We ran DFT-r2SCAN on EuAsO3 [P21/m] and found that its ΔHf is -2.29 eV/atom. When YPuNBr3 [C2/m] is calculated with r²SCAN+rVV10, the spacing between the uppermost valence band and the next one of like spin is 0.16 eV. We ran DFT-r2SCAN on LaPt2In [Amm2] and found that its interband ε2 at 0.5 eV is 32, its interband ε2 at 0.75 eV is 27, its interband ε2 at 1 eV is 28, its interband ε2 at 1.25 eV is 33, its interband ε2 at 1.5 eV is 28 and its interband ε2 at 2 eV is 18. When Y2Mo2Ge2C [C2/m] is calculated with DFT-r2SCAN, the real relative permittivity (n² − k²) at 633 nm is 8.8 and the ε2 at 633 nm is 19. We ran DFT-r2SCAN on La2Pt3CuAs4 [P-4m2] and found that its bandgap calculated with spin–orbit coupling (SOC) is 0.00 eV. We ran DFT-r2SCAN on SrPdAu4 [P-6m2] and found that its shear modulus μ is 37.3 GPa, its Young modulus is 101 GPa, its Poisson ratio (ν) is 0.35, its mass density is 13.1 g/cm^3, its hydrostatic bulk modulus is 109 GPa and its universal elastic anisotropy (AU) is 0.14. When La2NiSn3 [Cm] is calculated with DFT-r2SCAN, the interband ε2 at 0.5 eV is 80, the interband ε2 at 0.75 eV is 47, the interband ε2 at 1 eV is 38, the interband ε2 at 1.25 eV is 30, the interband ε2 at 1.5 eV is 27 and the interband ε2 at 2 eV is 20. We ran r²SCAN+U+rVV10 on Cs2CoI4 [Pnma] and found that its cell volume per atom is 45.0 A^3/atom. We ran DFT-r2SCAN on AuIn5 [C2/m] and found that its ρλ along the worst axis is 13.3 ×10⁻¹⁶ Ω m². When Hf2Nb2Au [I4/mmm] is calculated with DFT-r2SCAN, the cell volume per atom is 19.1 A^3/atom. We ran DFT-HSE06 on CsNH2SO3 [Pnma] and found that its computed energy gap is 7.05 eV. We ran DFT-r2SCAN on La2RuSn2 [C2/m] and found that its mean La Bader volume is 25.7 Å3, its mean Ru Bader volume is 24.3 Å3 and its mean Sn Bader volume is 30.9 Å3. We ran DFT-r2SCAN on Sr2CuGa [P21/m] and found that its avg. Bader charge (Sr) is 1.25 e, its avg. Bader charge (Cu) is -1.09 e and its avg. Bader charge (Ga) is -1.41 e. We ran DFT-HSE06 on YAlH6 [R-3m] and found that its computed energy gap is 3.07 eV. When Sr3Cr2TiO9 [C2] is calculated with r²SCAN+U shifted to the HSE06 gap, the computed onset energy in excess of the band gap Eg is 0.26 eV, the photon energy at which the direct absorption coefficient reaches 10 μm⁻¹ is 2.57 eV, the direct contribution to the absorption coefficient at 589 nm is 0.00 per μm and the ideal solar cell efficiency for a 0.5 μm thick absorber with direct absorption only is 12.0 %. When Nb2Pd3Cu [P4/mmm] is calculated with DFT-r2SCAN, the hyperbolic window width is 0.00 eV and the mean imaginary part of the interband dielectric function from 800 to 2500 nm is 56.